Computed values

ZrTiPd$_{2}$, film, in (110) orientation,, ~13 Å thick, indexed on the ordered crystal's axes, outermost Pd replaced by Ni | HSE06 | calculated band gap 0.00 eV
rhombohedral BaRh$_{2}$Zn in R3m, (11$\bar{2}$0) surface, 4.4 Å thick film | HISS+SOC (remark: doubtful) | calculated smallest direct gap 0.564 eV